Computed values

| Formula | Space group | System | Functional | Remark | Result |
|---|---|---|---|---|---|
| Ca2Pd9Bi | P4/mmm | neutral Pd monovacancy (site 3 of 4), 24-atom supercell, elemental reference states | r²SCAN | - | E_form 1.2 eV |
| MgAgBi | F-43m | - | r²SCAN | - | lattice constant a 6.674 angstrom; ρ_calc 7.622 g/cc; mean nearest-neighbour distance 2.890 angstrom; shortest interatomic distance 2.890 angstrom |
| CdHgZn5Te7 | R3m | neutral Cd-on-Zn antisite (site 5 of 5), 42-atom cell | HISS | - | calculated widest band gap in the vicinity of the Fermi level 1.669 eV; calculated energy gap between occupied and unoccupied states 1.669 eV |
| tetragonal double perovskite Cs2AgAuCl6 | - | Br substitutional on Cl (next to 1 Au), 1 out of 18 | r²SCAN | - | lattice constant a 7.312 angstrom; lattice parameter c 11.18 angstrom; avg. dopant–NN distance 2.471 angstrom; volume change per atom 0.997 % |
| ScZrIn | I4mm | (100) facet, film 8.2 angstroms in thickness | r2SCAN+D3(BJ) | - | surface energy 1.8 J/m2 |
| Sn6Ge2Te5Se3 | Immm | - | optB88-vdW | doubtful: it includes the strain energy of another functional's geometry | alloy formation enthalpy from the P4/mmm parent compounds Sn3GeTe4 and Sn3GeSe4 12.56 meV atom⁻¹ |
| Mg2Rh6C | Fm-3m | (111) facet, film 13.6 angstroms in thickness | r²SCAN | - | work function Φ 4.7 eV |
| CoN2O2I | Pnma | neutral O vacancy (site 1 of 2), 48-atom cell | SCAN0 | - | calculated widest band gap in the vicinity of the Fermi level 2.929 eV; calculated energy gap between occupied and unoccupied states 2.929 eV |
| chalcopyrite MgSiAs2 | - | Pd substitutional on Si, 1 out of 16 | LDA | doubtful | net spin magnetic moment per cell 0.381 μB; maximum spin magnetic moment on a single atom 0.077 μB |
| Y2Cu4GaAl3 | P-4m2 | Si substituting for Ga, 1 in 4 | r2SCAN+rVV10 | - | ΔE_sub -0.2 eV |
| MgPtIn | F-43m | (110) facet, film 13.4 angstroms in thickness | PBEsol | - | work function Φ 4.0 eV |
| CoPt2Cu | I4/mmm | - | r²SCAN | - | volume per atom 13 Å^3/atom |
| BaAg4As2 | P42/mnm | (001) facet, film 6.4 angstroms in thickness | vdW-DF2 | - | mean density of states in a window of roughly ±0.2 eV centred on EF 0.317 states/eV per atom |
| BaCuMnSe3 | Cmcm | (110) facet, film 3.8 angstroms in thickness | optB88-vdW | doubtful: it includes the strain energy of another functional's geometry | surface energy 0.6 J/m2 |
| ZrNiCuZn | F-43m | Co substitutional on Ni, 1 out of 8 | r²SCAN | - | lattice constant a 6.115 angstrom; average bond length at the dopant site (8 nearest neighbors) 2.659 angstrom; volume change per atom 0.236 % |
| NaHClBr | Cm | (010) facet, film 8.8 angstroms in thickness | LDA | - | E_vac − E_CBM 2.5 eV |
| V2TiO5 | Cmcm | (010) facet, film 9.6 angstroms in thickness | r²SCAN | - | ionization potential 4.5 eV |
| Zr4CoPt | I422 | - | PBEsol | - | c33 193.1 GPa; c44 28.27 GPa; ν_VRH 0.407; polycrystalline longitudinal sound velocity 4.421 km/s; vt (polycrystal) 1.754 km/s; elastic Debye temperature θD 222.8 K |
| Ag2CrO2 | P-3m1 | (10-10) facet, film 5.0 angstroms in thickness | PBEsol | - | magnetic moment 0.5 Bohr magnetons per atom |
| Y2ScIn3Se6 | C2/m | Ca substitutional on Y, 1 out of 6 | HSE06 | doubtful | ΔE_sub 1.3 eV |
| FePd2Cu | - | (100) slab, thickness ≈ 8 Å, indexed as {110} in the underlying tetragonal cell, Ni substituted for the outermost Cu | HISS | - | calculated bandgap energy 0.0 eV |
| ordered BiSeI0.5Cl0.5 | Pmn21 | - | PBEsol | - | ΔEf -0.6 eV/atom |
| SrPtZn | P-6m2 | (11-20) surface, 4.3 Å film | r²SCAN | - | mean nearest-neighbour distance 2.646 angstrom; slab thickness between the outermost nuclei 3.130 angstrom; shortest interatomic distance 2.449 angstrom |
| HfZrTa2Se8 | - | neutral Se vacancy (next to 2 Hf and 1 Ta) in a sheet, 36-atom cell | PBEsol | - | mean density of states in a window of roughly ±0.4 eV centred on EF 0.348 states/eV per atom |
| Ag2Al7 | P-31m | - | SevenNet-0 (machine-learned potential) | - | volume per atom 17 Å^3/atom |
| ordered CuIn0.5Al0.5O2 | Imm2 | Zn substitutional on In, 1 out of 4 | HSE06 | - | net spin magnetic moment per cell 1 μB |
| 3R-CuAlO2 | - | (11-20) facet, film 7.1 angstroms in thickness | r²SCAN | - | surface energy 1.6 J/m2 |
| ordered Sr0.5Ca0.5TiO3 | I-42m | (100) facet, film 10.8 angstroms in thickness | LDA | - | ionization potential 6.6 eV |
| double perovskite Sr2AlTaO6 | Fm-3m | Ru substitutional on Ta, 1 out of 4 | MS0 | - | net spin magnetic moment per cell 3 μB; maximum spin magnetic moment on a single atom 1.954 μB |
| CdSnO2 | P21/m | (110) facet, film 8.3 angstroms in thickness | HSE06 | - | E_vac − E_CBM 3.2 eV |
| Cu3PSe4 | Pmn21 | Fe substituting for Cu (site 2 of 2), 1 in 12 | r2SCAN+rVV10 | doubtful: it includes the strain energy of another functional's geometry | ΔE_sub 0.5 eV |
| BeCuSeTe | Cc | - | PET-MAD-S 1.6 (machine-learned potential) | - | vt (polycrystal) 1.780 km/s; elastic Debye temperature θD 216.0 K |